First-principles data

beta-Si3N4 (P63/m), Au_Si center, total magnetization (μB): 1 for q = 0, 0 for q = -1 by HISS (remark: the spin is unsure; such barriers missed their lab check, and real ones can be far lower) => Marcus capture barrier (hole capture at charge -1) 0.33 eV
CH3CH2OH* dissociation to CH2CH2OH* + H* on F/Mo(110) with 10.7 F atoms/nm², in-plane cell area 1.12 nm² by optB88-vdW//rev-vdW-DF2 (remark: the same calculation in rev-vdW-DF2 missed its lab check on clean surfaces' barriers; the layer has a lower arrangement that the search missed; the layer rearranges into a higher form than its reference, and a lower one may exist; any barrier to entering the layer is left out) => energy of the transition state relative to the gas-phase reactant -0.31 eV
non-crystalline In–Ga–Zn oxide with [In]:[Ga]:[Zn] = 4:1:1, O atom (bonded to 3 In and 1 Zn at 1.98 to 2.48 Å), pristine, quenched model 1 by LAK on r²SCAN geometries (remark: such values missed their lab check; a learned potential made the glass) => quadrupole coupling C_Q of ¹⁷O 2.91 MHz
F_O defect in a-In-Ga-O (In/Ga = 3/1), O site originally coordinated by Ga (1.82 Å) and two In (2.23 and 2.24 Å) by HSE06 (remark: a learned potential made the glass; not checked against measurements; one site in one model) => reaction energy of filling the O vacancy (negative if favourable) (from ½F2, charge 0 when empty and +1 when filled, Fermi level at the conduction band minimum) -4.50 eV, reaction energy of filling the O vacancy (negative if favourable) (from ½F2, charge +2 when empty and +1 when filled, Fermi level at the conduction band minimum) -4.62 eV
clean Ru(0001) surface, (2,4-dimethylpentadienyl)(ethylcyclopentadienyl)ruthenium adsorbed, A = 1.01 nm² per cell by transition-state theory on r²SCAN+rVV10 (remark: crowded by its periodic images; the adsorbed molecule has a nearly broken bond) => Arrhenius activation energy of molecular desorption (250 °C) 3.41 eV, log10 of the prefactor of molecular desorption in s⁻¹ (250 °C) 19.5, log10 of the rate constant of molecular desorption in s⁻¹ (150 °C) -21.1, log10 of the rate constant of molecular desorption in s⁻¹ (250 °C) -13.4, log10 of the rate constant of molecular desorption in s⁻¹ (350 °C) -8.1, log10 of the rate constant of molecular desorption in s⁻¹ (450 °C) -4.3
4H-SiC, B_Si-C_i, 4H polytype, charge +1, Cs symmetry, local vibrational mode: the highest of 5, shared by the defect's B and C by r²SCAN => share of the mode's kinetic energy (on the defect's C) 0.50, share of the mode's kinetic energy (on the defect's B) 0.47, angle of the motion from the c axis (for the defect's C) 57 degrees
the gas-phase ion-pair formation e⁻ + i-C3F7CN → i-C3F7⁺ + CN⁻ + e⁻, parent molecule: heptafluoroisobutyronitrile by PBE0-D3(BJ)//ωB97X-D3(BJ) (remark: not checked against measurements) => thermochemical threshold energy at 0 K 10.83 eV
low-density a-InGaZnO4 model with ρ = 5.24 g·cm⁻³, O atom (bonded to 1 Ga and 2 Zn; 2.71 Å from the defect) at interstitial H (charge -1; as H on metal; nearest metals In at 1.8 Å, Zn at 2.0 Å, Zn at 2.4 Å, Zn at 2.5 Å and In at 3.2 Å) by r²SCAN (remark: such values missed their lab check; a learned potential made the glass; usually not the lowest form at this charge) => quadrupole coupling C_Q of ¹⁷O 4.71 MHz, field-gradient asymmetry η 0.35
AlN (P63mc), ordered Ga-for-Al substitution (1 per 4 Al sites), B4 (wurtzite) lattice, electrically neutral P3m1 cell of Al3GaN4, layered ordering with all-Ga (0001) planes, [-12-10] shear deformation on (10-10), all other stresses held at zero by r²SCAN (remark: on a k-mesh that may miss the band edges) => calculated band gap (from the highest filled to the lowest empty level, so zero if the guest adds carriers, at 17.5% shear strain) 3.24 eV, calculated band gap (from the highest filled to the lowest empty level, so zero if the guest adds carriers, at 21% shear strain) 3.16 eV, calculated band gap (from the highest filled to the lowest empty level, so zero if the guest adds carriers, at 24.5% shear strain) 3.12 eV, calculated band gap (from the highest filled to the lowest empty level, so zero if the guest adds carriers, at 26.2% shear strain) 3.09 eV, calculated band gap (from the highest filled to the lowest empty level, so zero if the guest adds carriers, at 28% shear strain) 2.95 eV
an interstitial O2 molecule in amorphous Ga-Zn oxide (Ga:Zn = 1:5) by HISS (remark: a learned potential made the glass; not checked against measurements, and a related check on crystals missed) => standard deviation over sites beside voids of the transition level (0/-2) 0.20 eV, standard deviation over sites beside voids of the transition level (0/-1) 0.22 eV, standard deviation over sites beside voids of the transition level (-1/-2) 0.27 eV
Zr(NEtMe)4 adsorbed on α-cristobalite SiO2(101) with 4.9 single silanols per nm², coverage 0.61 per nm², reacted: ZrC12H34N4 (with H2 from the surface, on O) by HSE06-D3//r²SCAN+rVV10 (remark: the same calculation in r2SCAN+rVV10 missed its lab check; other products may be lower) => reactive adsorption energy from the gas (negative if exothermic) -2.91 eV
the gas-phase dissociative ionization e⁻ + NH2I → NH2⁺ + I + 2 e⁻ by PBE0-D3(BJ)//ωB97X-D3(BJ) (remark: not checked against measurements) => thermochemical threshold energy at 0 K 12.90 eV
Si(111) with one H on each top Si atom, etch step (*Si)3SiH + H2O(g) → (*Si)3Si(OH) + H2(g) (H2O replacing H), surface area of 1.15 nm² per cell by ωB97M-V//r²SCAN+rVV10 (remark: r2SCAN+rVV10 missed its lab check on barriers) => activation barrier (from the adsorbed state) 1.67 eV, transition-state energy (relative to the separated reactants) 1.57 eV, reverse barrier (from the adsorbed products) 2.15 eV, overall barrier (largest rise from any state to a later one, desorption included) 1.67 eV
MFM capacitor at 0 V (ferroelectric: Pca21 Hf0.5Zr0.5O2 (111), both electrodes: Rh (111)), 8 cation layers thick, ordered alloy, fcc Rh strained to match the film, abrupt interfaces, single domain, polarization relative to cubic fluorite by r²SCAN+rVV10 (remark: not checked against measurements) => out-of-plane polarization in the film's middle as a share of the bulk's 104 %
ligand-exchange intermediate for CoCl2(g) + AlH3(g) → CoHCl(g) + AlH2Cl(g), quartet, with both the old and the new bonds by PBE0-D3(BJ)//ωB97X-D3(BJ) (remark: not checked against measurements) => enthalpy at 298 K relative to the separated reactants -153.8 kJ/mol
gas-phase reaction Al(CH3)2Br → Al(CH3)Br + CH3 by ωB97M(2)//PBE0-D3(BJ) (remark: not checked against measurements) => reaction enthalpy at 298 K 349.4 kJ/mol